DFT (r2SCAN) predicts that Rh on In's site in zinc-blende InP (space group F-43m) (charge +2) (remark: such values missed their lab check, which had only other elements; one k-point can split like atoms by about 0.3 eV) has an initial-state P 2p binding-energy shift from the perfect crystal (mean over 4 atoms 2.3 Å from the defect's centre) of 1.15 eV and an initial-state In 3d binding-energy shift from the perfect crystal (mean over 11 atoms 4.1 Å from the defect's centre) of 0.50 eV.